Simulation summary

| Crystal | Space group | Case | Functional | Result | expt. |
|---|---|---|---|---|---|
| InGa2N3 | C222 | - | DFT (PBEsol) | theoretical smallest direct gap 0.701 eV | - |
| L12 MnNi3 | - | - | DFT (PBE) | magnetic moment 1.2 μB per atom | saturation moment per atom 1.1 μB (Cu3Au(L1_2) type, ordered, extrapolated to 0 K, highest reported value) |
| FeCoNi2B4 | Pmm2 | Pmm2 order with 40% unlike pairs | DFT (PBE) | theoretical band gap 0.0 eV | - |
| RhCu3 | Cmmm | ε_biax = +1.5% in the (001) plane, all other strains zero | DFT (r2SCAN) | density of states within about 0.2 eV of the Fermi level 0.712 states/eV per atom; mean Fermi velocity 3.956 10⁵ m/s | - |
| ZrGeSi4N8 | Pm | under uniaxial strain of +2% in the [001] direction | GFN1-xTB (tight binding) | volume 12 Å³ per atom | - |
| BaAl2ZrO6 | P4/mmm | - | rigid-ion Morse (force field) | elastic constant C11 230.0 GPa; elastic constant C12 232.2 GPa; elastic constant C13 137.8 GPa; elastic constant C33 315.4 GPa; elastic constant C44 106.5 GPa | - |
| Mg2CdCo3O6 | P3m1 | - | optB88-vdW | density of states within about 0.4 eV of the Fermi level 0.710 states/eV per atom; spin polarisation near the Fermi level -88.32 %; largest spin moment on one atom 2.589 μB | - |
| BaCaGa4O8 | Imm2 | +1% biaxial strain in the (001) plane | PET-OMAD-S (machine-learned potential) | energy relative to the unstrained cell 1.347 meV/atom; mean in-plane stress, positive in tension 1.501 GPa | - |
| CuAu-ordered GaAlN2 | P-4m2 | +2% (001) biaxial strain | SCAN | energy relative to the unstrained cell 7.144 meV/atom; mean in-plane stress, positive in tension 5.280 GPa | - |
| zinc blende cuprous chloride | F-43m | - | AM05 | hole mass (harmonic mean over directions) 0.789 m_e | hole mass 2 m_e |
| Ni3Ag3Sn2 | P4mm | 6 GPa | DFT (r2SCAN) | density of states within about 0.2 eV of the Fermi level 0.513 states/eV per atom | - |
| MoZrN2 | P-6m2 | cell parameters taken from HfZrN2 | DFT (PBE) | density of states within about 0.2 eV of the Fermi level 0.726 states/eV per atom; mean Fermi velocity 3.048 10⁵ m/s | - |